Simulation summary

breakdown of Hf(NH2)I3 already adsorbed on Hf/N-terminated HfN(100) into HfI3* and NH2* by optB88-vdW//rev-vdW-DF2 (remark: this method puts whole depositions too far uphill) -> ΔrE for separately adsorbed species 1.27 eV
monoclinic HfO2 (space group P21/c), F on O's site next to Sc on Hf's site, charge -1, spin 1/2, on the O site with 3 Hf at a mean 2.08 Å, about C1 symmetry, nucleus: Sc with 6 O at 2.05 to 2.31 Å and 1 F at 2.19 Å, part of the defect, 4.21 Å from the atom with the most spin by hybrid DFT (HSE06) (remark: not checked against measurements) -> nuclear quadrupole coupling constant of ⁴⁵Sc -19.0 MHz, EFG asymmetry (Vxx − Vyy)/Vzz 0.11
elementary step HCOOH* → HCO* + OH* on Mo(321) at an I precoverage of 5.4 nm⁻², 1.11 nm² of surface per periodic cell by RPBE//rev-vdW-DF2 (remark: the layer rearranges into a higher form than its reference, and a lower one may exist) -> activation barrier for the back reaction starting from separately adsorbed products 2.03 eV, transition-state destabilisation relative to the clean surface, both energies referenced to the gas (positive = less stable) 1.80 eV
(CH3)2NNH2(ads) → CH3N(CH2)NH2(ads) + H(ads) on Rh(111) at a CO precoverage of 9.9 nm⁻², 1.01 nm² of surface per periodic cell by rev-vdW-DF2 (remark: the layer rearranges into a higher form than its reference, and a lower one may exist) -> stretched C-H bond length in the TS geometry (bond breaking) 1.72 Å, modulus of the imaginary harmonic frequency of the transition structure on a rigid slab 798 cm^-1, Bader charge on the adsorbate in the transition state (net) 0.68 e, ZPE correction to the forward barrier -0.23 eV
cubic Al3Sc (space group #221), randomly distributed substitutional Sb on Al sites, 16% of Al sites, equivalent to 12.0 per 100 total lattice sites by r2SCAN on PBEsol geometries -> N(EF) 0.40 states/(eV atom)
bare Ir(111) surface, ordered monolayer of C6H6O (R-OH → RO* + ½ H2, R = phenyl), 5.24 molecules/nm², 2 per cell by rev-vdW-DF2 (remark: this kind of calculation missed its lab check; such tilts were far too large) -> tail tilt ⟨θ⟩ from the surface normal 40.5 deg
zero-bias MIM junction of FE HfO2(001) (Pca2_1) with Mo(110) on both sides, 8 cation planes thick, bcc Mo strained to fit the film, abrupt single-domain model, polarization counted from cubic fluorite, polarized from bottom to top, with one O moved from the film's outermost layer into the electrode at the bottom interface, one per 79 Å², neutral cell, planes counted from the interface that the polarization points away from by r2SCAN+rVV10 (remark: not checked against measurements) -> N(EF) in cation plane 1 0.11 per eV per cation, N(EF) in cation plane 2 0.0069 per eV per cation, N(EF) in cation plane 3 0.00039 per eV per cation, N(EF) in cation plane 4 2.7e-05 per eV per cation, N(EF) in cation plane 5 4.8e-05 per eV per cation, N(EF) in cation plane 6 0.00063 per eV per cation
bare Ru(0001), C atom (in CO; bonded to O, and to 3 Ru of the surface) of reacted tricarbonyl(1,3-cyclohexadiene)ruthenium (split into C8H8O2Ru (on Ru) and CO (on Ru)), coverage 0.99 per nm² by r2SCAN ΔSCF on r2SCAN+rVV10 geometries (remark: not checked against measurements; other products may be lower) -> initial-state part of the C 1s shift (relative to C bonded to O and Ru in gaseous Ru(chd)(CO)3, after adding the adsorbate-free surface's work function) 0.04 eV
wurtzite-phase AlN(0001) layer between two platinum (111) contacts held at the same potential, 8 cation planes thick, fcc Pt strained to fit the film, abrupt single-domain model, with 1 N added for each outermost cation at its top interface, at the top electrode by RPBE on r2SCAN+rVV10 geometries (remark: the same calculation in r2SCAN+rVV10 missed its lab check; an electrode reconstructed; includes any change in the interface's bonding) -> change in the interfacial barrier EC − EF on ferroelectric switching (P away from minus toward the electrode) 1.68 eV
adsorbate-free Ge(100) with buckled Ge-Ge dimers in a p(2×2) arrangement, O atom (bonded to H and C) of intact adsorbed CF3COOH, 0.78 nm⁻² coverage by HSE06 ΔSCF on r2SCAN+rVV10 geometries -> BE(O 1s) relative to E_vac of the surface prior to adsorption (single-line experimental calibration) 537.38 eV
bare (110) surface of RuAl, ordered monolayer of the phosphonic acid C12H24F3O3P (R-PO(OH)2 → RPO3H* + ½ H2, R = 12,12,12-trifluorododecyl), 3.99 molecules/nm², 1 per cell by rev-vdW-DF2 (remark: this kind of calculation missed its lab check; r2SCAN+rVV10's magnetism here may be an artefact; such tilts were far too large) -> off-normal tilt of the molecular chains 46 deg
bare Ni(111) surface, ordered monolayer of the phosphonic acid C7H9O3P (R-PO(OH)2 → RPO3H* + ½ H2, R = benzyl) by BEEF-vdW on rev-vdW-DF2 geometries (remark: this kind of calculation missed its lab check) -> most stable coverage by energy per molecule (among 3.21, 3.85 and 4.81) 3.21 molecules/nm²
the reaction Ti(CH3)Cl3(g) + 7/2 SiH3CH3(g) → TiSi2(s) + 3/2 SiCl2(g) + 3 H2(g) + 9/2 CH4(g) by RPBE//rev-vdW-DF2 (remark: this method missed its lab check, putting depositions too far uphill) -> electronic energy change of the reaction, ΔE 0.00 eV, reaction free energy at 200 °C with each gas at 1 bar -2.16 eV, reaction free energy at 300 °C with each gas at 1 bar -2.62 eV, reaction free energy at 400 °C with each gas at 1 bar -3.08 eV
a shorted capacitor of wurtzite AlN (0001) between Al(111) electrodes, 12 cation planes thick, fcc Al strained to fit the film, abrupt single-domain model, planes counted from the interface that the polarization points away from by r2SCAN+rVV10 (remark: not checked against measurements; an electrode reconstructed) -> out-of-plane polar cation–anion displacement in cation layer 7 0.59 Å, out-of-plane polar cation–anion displacement in cation layer 8 0.59 Å, out-of-plane polar cation–anion displacement in cation layer 9 0.59 Å, out-of-plane polar cation–anion displacement in cation layer 10 0.59 Å, out-of-plane polar cation–anion displacement in cation layer 11 0.59 Å, out-of-plane polar cation–anion displacement in cation layer 12 0.62 Å
hydroxylated β-Ga2O3(010) (5.8 terminal OH/nm², 5.8 bridging OH/nm²), surface Ga atom (bonded to 3 O, and to 2 F of the adsorbate; 1.5 Å below the adsorbate-free surface's top heavy atom) beside reacted MoF6 (split into F5MoO (with O from the slab, on Ga) and F (on Ga)), 0.73 nm⁻² coverage by PBEsol ΔSCF on r2SCAN+rVV10 geometries (remark: its lab check passed, but had no case like this; other products may be lower) -> ΔBE(Ga 2p3/2) vs. the substrate peak 0.39 eV
cubic Cu (space group #225), cleavage fracture on a (111) plane decorated with Al_Cu substitutional defects, aluminum sheet concentration 18.09/nm², equivalent to 1 in each primitive planar cell, neutral supercell, split at an interlayer distance of 2.06 Å by RPBE on rescaled r2SCAN geometries (remark: not checked against measurements) -> relaxed work of separation W_sep (both surfaces combined) 1.917 J/m2
zircon (ZrSiO4), point defect Al_{Si}, spin-polarized, total moment 2 μB at charge state +1 and 1 μB at charge state 0 by hybrid DFT (HSE06) (remark: the same atoms are lower as another defect; such values missed their lab check) -> effective vibrational quantum ħΩ at charge +1 along the generalized coordinate Q between charge states +1 and 0 34 meV, E(q = 0, Req of q = +1) − E(q = 0, Req of q = 0) 1.01 eV, Huang–Rhys factor for lattice relaxation after the charge-state change +1 → 0, evaluated in charge state 0 21, effective vibrational quantum ħΩ at charge 0 along the generalized coordinate Q between charge states +1 and 0 40 meV, emission FWHM at 0 K for electron capture in charge state +1 0.47 eV
reaction SiH3N(CH3)2* → SiH2N(CH3)2* + H* on Si-terminated MnP-type RhSi(011) (axes b < a < c) precovered with 3.8 PF3 per nm², 1.58 nm² of surface per periodic cell by harmonic transition-state theory on RPBE//rev-vdW-DF2 (remark: the layer rearranges into a higher form than its reference, and a lower one may exist; may be too fast, as any rise to the separated fragments isn't counted) -> log10(sr) at 300 °C, with sr the reactive sticking coefficient without blocking by the layer -15.6
Al8Mo3 (space group C2/m), interstitial O next to a vacancy of Al, vacancy on the 4i Al site whose nearest neighbor is Al at 2.65 Å, cell with β = 101° by DFT-PBEsol (remark: not checked against measurements) -> defect formation energy relative to the lowest-energy O site at the Al-rich limit where a native defect becomes spontaneous 2.98 eV, defect formation energy relative to the lowest-energy O site at the Mo-rich limit where a native defect becomes spontaneous 0.73 eV, ΔEf relative to the most stable O site (midpoint chemical potentials) 1.31 eV
hydroxylated α-cristobalite SiO2(101) (single silanols, 4.9 OH/nm²), band of the bend of CH bonded to two C and Hf (the 2nd highest in wavenumber of 6 such; 2 modes per cell) at the reacting site before the step O-Hf(C5H5)2Cl* + H2O → O-Hf(C5H5)2(OH)* + HCl (earlier: HfCp2Cl2 binds at O-H and loses Cl as HCl), cell covering 1.6 square nanometres by r2SCAN+rVV10 (remark: not checked against measurements) -> surface-normal component of the infrared intensity per cell 0.0 km/mol
4H-SiC (space group P63mc), Cl on C's site next to vanadium (V, which isn't a vacancy) on Si's site, on the hexagonal site of C and the hexagonal site of Si, net spin 2 μB at charge 0 and 3 μB at charge -1, in a metastable form at charge 0 by HISS (remark: the spin is unsure; depends on the cell's size; from an extrapolated curve; such barriers missed their lab check, and real ones can be far lower) -> classical electron-capture energy barrier from the crossing of the configuration-coordinate curves, initial charge 0 0.01 eV
aqueous oxidation of the Si-H bond of Si(CH3)3-H (a cluster model of hydrogen-rich SiC or SiCO) by HO2⁻, 3 further explicit waters, etchant at 1 mol/L, a second alternative to the lowest path found, multistep oxidation by ωB97M-V/SMD//B3LYP-D4 (remark: this method missed its lab check) -> Δ‡G at 25 °C (greatest increase from the reactants or any preceding local minimum) 113.0 kJ/mol
Si(100)-(2×1), with one H on each dimer atom, after adding 2.5 HCl per nm², one impact of a neutral 25 eV Ar atom, target at 0 K, bombarded at normal incidence, line of incidence 0.89 Å from H (0.8 Å below the surface) and 0.40 Å from Si (2.1 Å below), depth zero at the highest host atom, negative on the vacuum side by r2SCAN molecular dynamics (remark: one trajectory, not a mean) -> change in potential energy ΔU at t = 1.2 fs -0.01 eV, change in potential energy ΔU at t = 7.1 fs 0.11 eV, change in potential energy ΔU at t = 13.1 fs 0.87 eV, change in potential energy ΔU at t = 19 fs 2.32 eV, change in potential energy ΔU at t = 25.6 fs 6.29 eV, change in potential energy ΔU at t = 31.2 fs 11.70 eV
NiAl (space group Pm-3m), Sb migration by the vacancy mechanism, on Al's site, paired with a vacancy of Al by RPBE on r2SCAN geometries (remark: the same calculation in r2SCAN missed its lab check; an upper bound) -> extrinsic diffusion activation energy (fixed vacancy concentration) 1.37 eV
H3PO4-promoted Si–N hydrolysis of the silicon nitride model cluster Si(OH)3-NHSiF3 in water, plus 3 explicit H2O, etchant conc. 1 M, proceeding associatively by ωB97M-V/C-PCM//B3LYP-D4 (remark: this method missed its lab check) -> Gibbs free energy of the reactant complex relative to the separated reactants at 25 °C 12.3 kJ/mol, ΔG_TS1 referenced to the separate reactants (Si–O bond making and H transfer, T = 25 °C) 83.9 kJ/mol, ΔG of the first intermediate (adduct) vs. separated reactants at 25 °C 65.4 kJ/mol, ΔG of the second intermediate vs. separated reactants (adduct, 25 °C) 45.5 kJ/mol, ΔGPC relative to isolated reactants (T = 25 °C) -3.2 kJ/mol
diffusion of the N self-interstitial along the Σ7 (21-30) twin boundary in WC-type TaN by RPBE (remark: not checked against measurements) -> energy barrier to migration along [0001] 1.10 eV, energy barrier to migration along [4-510] 3.44 eV, excess migration barrier over bulk for the easiest direction -1.32 eV, migration barrier in the easiest direction minus the bulk's, plus the segregation energy -6.40 eV
NiF2(110), reaction Ni(py)* + 2 F* → Ni vacancy + NiF2(py)(g) (py = pyridine) at a top Ni atom (originally bonded to 5 F), 1.20 nm² cell by ωB97M-V//r2SCAN+rVV10 (remark: not checked against measurements) -> E_des of the etch product 6.05 eV
the aqueous cleavage of the Si-C bond of SiF3-CH2Si(OH)3 (a cluster model of SiC or SiCO) by HF2⁻, 3 further explicit waters, etchant at 1 mol/L, associative path by ωB97M-V/SMD//B3LYP-D4 (remark: this method missed its lab check) -> electronic energy change on forming the reactant complex from the isolated reactants -57.1 kJ/mol, electronic energy ΔE of transition state 1 (hydrogen transfer and Si–F bond formation) referenced to the free reactants -54.8 kJ/mol, electronic energy of intermediate 1 (adduct) referenced to the infinitely separated reactants -84.6 kJ/mol, Eel(TS2) − Eel(separated reactants) for Si-F bond formation and H transfer -55.9 kJ/mol, ΔEel(separated reactants → adduct IM2) -78.1 kJ/mol, relative electronic energy of TS3 (Si-C bond breaking with 3 H transfers) vs. separated reactants 18.5 kJ/mol
amorphous ternary oxide containing gallium and zinc in a mole ratio of 1 to 5, Zn atom (bonded to 4 O at 1.89 to 2.03 Å), pristine, quenched model 6 by HSE06 on r2SCAN geometries (remark: such values missed their lab check; a learned potential made the glass) -> ⁶⁷Zn C_Q -23.1 MHz
sinoite (Si2N2O), C_{N}-N_{O} complex, charge -1, spin 1/2, about C1 symmetry, nucleus: O with 2 Si at 1.62 to 1.63 Å, 2.81 Å from the atom with the most spin by hybrid DFT (HSE06) -> smallest-magnitude principal value of the ¹⁷O hyperfine tensor -3.53 MHz, ¹⁷O HFC principal value Aii (second largest in magnitude) -3.59 MHz, ¹⁷O A-tensor eigenvalue of largest magnitude -13.6 MHz, core-polarisation term of the isotropic ¹⁷O HFCC 2.46 MHz
HfZrO4 (space group Pc), Si on Hf's site next to Ta on Hf's site, polar orthorhombic phase, Hf and Zr in alternate (001) planes, charge 0, spin 1/2, about C1 symmetry, nucleus: O with 1 Ta at 1.95 Å and 2 Zr at 2.03 to 2.11 Å, 1.95 Å from the atom with the most spin by DD-PBE0 on HSE06 geometries (remark: this charge is never the stable one) -> a_iso(¹⁷O) 3.34 MHz, electron–nuclear dipolar coupling constant T for ¹⁷O (A∥ = A_iso + 2T) -2.03 MHz, ¹⁷O nuclear quadrupole coupling e²Qq/h 1.50 MHz, Voronoi spin population of the atom 0.018 electrons
wurtzite GaN (space group P63mc), O on N's site next to interstitial H, net spin 1 μB at charge +1 and 0 μB at charge 0, in a metastable form at charge +1 by hybrid DFT (HSE06) (remark: one charge is never the lowest (negative U); the pair isn't bound at some charges; such values missed their lab check) -> emission FWHM at 0 K for electron capture in charge state +1 0.57 eV